{"compound": "Sc5GaN6", "space_group": "Pm", "method": "r²SCAN", "unit-cell edge length a [Å]": 3.643, "b-axis length [Å]": 4.498, "cell length c [Å]": 9.760}
{"compound": "Ga7Te10", "space_group": "R32", "system": "Sn at the Ga position (Sn(Ga)) (site 1 of 3), 1-in-14 replacement", "method": "GGA-PBE", "remark": "doubtful", "unit-cell edge length a [Å]": 14.79, "relative change in mean atomic volume [%]": 2.901}
{"compound": "ordered GeS0.5Se0.5", "space_group": "Pmn21", "system": "Li at the Ge position (Li(Ge)) (next to 3 S), dopant: Li, 6.25%", "method": "rev-vdW-DF2", "unit-cell edge length a [Å]": 3.753, "b-axis length [Å]": 10.72, "cell length c [Å]": 4.391, "average distance from the dopant site to its 3 nearest neighbors [Å]": 2.425, "relative change in mean atomic volume [%]": -0.580}
{"compound": "ordered InAs0.5Sb0.5", "space_group": "P3m1", "method": "r²SCAN", "unit-cell edge length a [Å]": 4.468, "cell length c [Å]": 7.363}
{"compound": "Si5C4Ge", "space_group": "Cm", "system": "P substituting for Si (site 2 of 5), 1 in 15", "method": "GGA-PBE", "unit-cell edge length a [Å]": 10.82, "b-axis length [Å]": 3.169, "cell length c [Å]": 8.054, "average distance from the dopant site to its 3 nearest neighbors [Å]": 1.852, "relative change in mean atomic volume [%]": -0.487}
{"compound": "antifluorite dilithium oxide", "system": "Na at the Li position (Na(Li)), 1-in-16 replacement", "method": "GGA-PBEsol", "unit-cell edge length a [Å]": 4.669, "average distance from the dopant site to its 4 nearest neighbors [Å]": 2.128, "relative change in mean atomic volume [%]": 5.564}
{"compound": "RuCoAl12", "space_group": "Amm2", "method": "GGA-PBE", "unit-cell edge length a [Å]": 8.872, "b-axis length [Å]": 7.437, "cell length c [Å]": 6.564}
{"compound": "LaNdBr4", "space_group": "C2/m", "method": "PBE+D3(BJ)", "unit-cell edge length a [Å]": 13.00, "b-axis length [Å]": 3.688, "cell length c [Å]": 7.458, "theoretical density [g/cm3]": 5.845, "mean NN distance [Å]": 3.132, "β (conventional cell) [degrees]": 106.7}